Simulation summary

r²SCAN gives Cu on Si's site in 4H-SiC in P63mc (4H polytype, charge -3, on the Si site with 4 C at 1.89 to 1.90 Å) (remark: such values missed their lab check) an initial-state C 1s binding-energy shift from the perfect crystal (mean over 3 atoms 2.0 Å from the defect's centre, the lower in value of 2 sorts there) of -2.30 eV and an initial-state C 1s binding-energy shift from the perfect crystal (one atom 2.0 Å from the defect's centre, the higher in value of 2 sorts there) of -2.22 eV.